Crystal, Case, Method, Density of states within about 0.2 eV of the Fermi level [states/eV per atom]
AlB₂ (aluminum diboride), "thin (112̄0)-oriented layer, about 8 Å thick, with Zr for the outermost Al", HSE06, 0.220